In3AlAs4 [R3m]
functional: LDA
lowest zone-center optical phonon frequency (negative if imaginary): 36.53 cm⁻¹

tetragonal YScGa2N4 [P4/mmm], in the unit cell of YScIn2N4
functional: r2SCAN
lowest zone-center optical phonon frequency (negative if imaginary): -262.0 cm⁻¹

monoclinic SnSbAs2 [Cm]
functional: PBEsol
lowest zone-center optical phonon frequency (negative if imaginary): 70.46 cm⁻¹
electron-phonon coupling strength λ: 0.672
electron mean free path (EMFP) at 300 K: 6.868 nm

tetragonal TiSiC2 [P-4m2], pressurized to 5 GPa
functional: PBEsol
lowest zone-center optical phonon frequency (negative if imaginary): 252.5 cm⁻¹
mean phonon thermal conductivity κph at a temperature of 300 K: 76.53 W m⁻¹ K⁻¹
κL (⊥ c, 300 K): 93.65 W m⁻¹ K⁻¹
orientation-averaged phonon thermal conductivity at 300 K for isotopically pure material: 82.32 W m⁻¹ K⁻¹